DFT results

CuAl2-type Zr2Ni, +1.6% biaxial strain in the (001) plane, other dimensions held | PBE | D(E) averaged from about 0.2 eV below to about 0.2 eV above EF 1.160 states/eV per atom | strain energy Es 8.066 meV/atom | mean in-plane normal stress in the tension-positive convention 4.227 GPa
ZrTiSn2S8, sheet, +1% biaxial strain in its plane | PBE | strain energy Es 1.737 meV/atom | avg. in-plane σ2D (tension > 0) 0.783 N/m
Sc2NiZn in No. 185 | PBE | a-axis lattice constant 7.335 Å | lattice parameter c 9.064 Å
HfTaZrN3 in P3m1 | PBEsol | average volume per atom 11.2 Å³/atom